DFT results

PBE gives Cu3PAs (space group Pmm2) a density of states within about 0.2 eV of the Fermi level of 0.526 states/eV per atom, a shear modulus (Hill average) of 13.58 GPa and a Young's modulus (Hill average) of 38.65 GPa. mBJ predicts that Sr2BiTaO6 (space group Pmm2, No. 25) (keeping the Ba2BiTaO6 lattice) has a theoretical band gap of 2.9 eV.